Computed values

Within PBE, monoclinic Cd5S3Se2 (Cm) (biaxially strained by -1.5% in the (001) plane) is found to have an average electron effective mass of 0.09 m₀.